Crystal & Symmetry & Case & Theory & Remark & A$_{iso}$(²⁵Mg) [MHz] & Anisotropic ²⁵Mg hyperfine coupling constant b (A∥ = a + 2b) [MHz] \\
\hline
cubic diamond (C) & - & Mg$_{C}$–N$_{C}$ pair, charge +1, spin 1, about C3v symmetry, nucleus: Mg with 1 N at 1.80 Å and 11 C at 1.87 to 2.55 Å, part of the defect, 1.87 Å from the atom with the most spin & HSE & the isotropic part lacks core polarization & 14.9 & 3.70 \\
MgO & - & B$_{Mg}$–Ti$_{Mg}$ pair, charge +2, spin 1/2, about C1 symmetry, nucleus: Mg with 6 O at 2.07 to 2.24 Å, 2.94 Å from the atom with the most spin & r2SCAN on HSE06 geometries & the isotropic part lacks core polarization & -0.64 & -0.16 \\
wurtzite AlN & P63mc & Be on Al's site next to Mg on Al's site, charge 0, spin 1, about C1 symmetry, nucleus: Mg with 4 N at 1.99 to 2.21 Å, part of the defect, 3.8 Å from the atom with the most spin & DD-PBE0 on HSE06 geometries & the isotropic part lacks core polarization & 2.21 & -1.13 \\
hexagonal BN & - & B$_{N}$–Mg$_{B}$ pair, at the measured lattice, charge 0, spin 1/2, about C1 symmetry, nucleus: Mg with 3 N at 1.92 to 2.15 Å, part of the defect, 2.28 Å from the atom with the most spin & DD-PBE0 on HSE06 geometries & the isotropic part lacks core polarization & -18.4 & -1.85 \\